Calculated properties

Crystal, Space group, System, Functional, Remark, Result
VSn, P6/mmm, -, DFT (PBEsol), -, formation energy -0.09 eV per atom
ScRu4Sn3, I4/mmm, "(100) surface, 6.7 Å film", DFT (PBEsol), -, density of states within about 0.2 eV of the Fermi level 0.985 states/eV per atom
Nb8Ni, No. 139, "(100) surface plane, film 4.8 angstroms in thickness", r²SCAN+rVV10, -, surface energy 2.87 J/m²
In5NP2As2, Cm, -, r²SCANh, -, calculated widest gap near the Fermi level 0.242 eV; calculated gap between filled and empty levels 0.242 eV
Mg15Mn, P-6m2, "neutral Mg vacancy (site 5 of 5), 48-atom cell", BLYP, doubtful, net spin moment of the cell 11.05 μB
Pb3Se2Sn2Te3, No. 12, "(100) surface plane, film 12.7 angstroms in thickness", DFT-LDA, -, electron affinity 4.32 eV
Ir9NiTi2, No. 123, "neutral N interstitial (N_i), calculated in a cell of 48 atoms", DFT (PBEsol), -, density of states within about 0.4 eV of the Fermi level 0.902 states/eV per atom
CaMg4Rh, No. 51, "neutral Mg-on-Rh antisite (Mg_Rh), calculated in a cell of 24 atoms", DFT (PBEsol), -, density of states within about 0.4 eV of the Fermi level 0.557 states/eV per atom
AgAuCr2Pd4, No. 139, -, optB88-vdW, doubtful: it includes the strain energy of another functional's geometry, formation energy -0.02 eV per atom
Br2I2In2Sn, No. 2, -, HSE06 hybrid DFT, -, calculated widest gap near the Fermi level 1.577 eV; calculated gap between filled and empty levels 1.577 eV
cubic O3SrTi, -, "Ni-on-Ti substitution (Ni_Ti), 25% Ni doping", HSE06 hybrid DFT, -, lattice constant a 3.852 Å; mean distance from the doped site to its 6 nearest neighbours 1.884 Å; change in volume per atom -3.271 %
Co2CuSn2, No. 51, -, BLYP, -, density of states within about 0.4 eV of the Fermi level 0.704 states/eV per atom; spin polarisation near the Fermi level -9.76 %; largest spin moment on one atom 0.311 μB
AgSnBi, R-3m, "(10-11) surface, 11.5 Å film", HSE06 hybrid DFT, -, work function 4.42 eV
As4Fe, No. 12, -, DFT (PBEsol), -, volume 17.8 Å³ per atom
Ba2CrFO3, No. 129, -, r²SCAN+rVV10, -, magnetic moment 0.43 μB per atom
LiRhS2, No. 164, "(10-10) surface plane, film 12.4 angstroms in thickness", HSE06 hybrid DFT, -, ionization energy 6.04 eV
BrHOSr, No. 12, -, r²SCAN+D3(BJ), -, formation energy -2.30 eV per atom
Eu2O2S, No. 164, "(10-11) surface plane, film 5.9 angstroms in thickness", HISS, doubtful, electron affinity 1.38 eV
gamma-BrH4N, No. 129, "2D sheet, 2 monolayers", rev-vdW-DF2, -, cleavage energy 0.41 J/m²
Ba5SrPd4Cd4, C2/m, -, DFT (PBEsol), doubtful: it relaxed to a cell whose proportions differ from the given one's by over 8%, volume 30.2 Å³ per atom
Hf2Ta2C3, P-1, "neutral C interstitial, 35-atom cell, from the pure elements", rev-vdW-DF2, doubtful: it includes the strain energy of another functional's geometry, formation energy -1.21 eV
ordered Mg0.75Cd0.25Se, No. 215, "Zn-on-Cd substitution (Zn_Cd), 1 out of 8", revPBE0, -, calculated widest gap near the Fermi level 3.793 eV; calculated gap between filled and empty levels 3.793 eV
Ba2O6SnZr, No. 225, "neutral Zr-on-Sn antisite (Zr_Sn), calculated in a cell of 40 atoms", r2SCAN meta-GGA, -, mean outward shift of the defect site's first shell of neighbours 0.015 Å; largest shift of a host atom 0.015 Å
Cu2NiSb2Sn2, No. 8, -, BLYP, -, density of states within about 0.4 eV of the Fermi level 0.409 states/eV per atom
CuPd3Zn, No. 63, "(110) surface plane, film 7.9 angstroms in thickness", r²SCAN+SOC, -, calculated band gap 0.00 eV
BCaPt3, No. 162, "neutral B interstitial (B_i), calculated in a cell of 30 atoms", r2SCAN meta-GGA, -, largest shift of a host atom 0.094 Å
Ca2Mg2Ag3Au5In4, Cm, -, mBEEF, doubtful: it includes the strain energy of another functional's geometry, formation energy -0.50 eV per atom
cubic perovskite CsF3Sr, -, "Cl-on-F substitution (Cl_F), 1 out of 21", RS-DDH, -, calculated widest gap near the Fermi level 9.889 eV; calculated gap between filled and empty levels 9.889 eV
CdCuGaS3, No. 8, "(010) surface plane, film 5.7 angstroms in thickness", HSE06 hybrid DFT, -, calculated band gap 2.33 eV
Hf2N2Se, No. 71, "(100) surface plane, film 5.3 angstroms in thickness", r2SCAN meta-GGA, -, mean distance to the nearest neighbour 2.179 Å; distance between the film's outermost nuclei 3.633 Å; shortest distance between two atoms 1.988 Å
BMg3N3, No. 123, "Re-on-Mg substitution (Re_Mg) (4-fold site), 1 out of 24", r2SCAN meta-GGA, doubtful, mean distance from the doped site to its 4 nearest neighbours 2.109 Å
GeMn3, No. 166, -, PET-OMat-S (machine-learned potential), -, elastic constant C44 60.10 GPa; Poisson's ratio (Hill average) 0.314; longitudinal speed of sound in a polycrystal 5.620 km/s; transverse speed of sound in a polycrystal 2.926 km/s; elastic Debye temperature 423.3 K